Computed values

Compound, Space group, System, Functional, Result
ScAg5, "P4/mmm, no. 123", -, HSE06, density of states within about 0.4 eV of the Fermi energy 0.346 states/eV per atom
α-Ga2O3, R-3c, "Ge substituting for O, 1 in 24", r²SCAN, unit-cell edge length a 5.072 Å; c-axis lattice parameter 13.80 Å; atomic volume change ΔΩ/Ω_0 8.588 %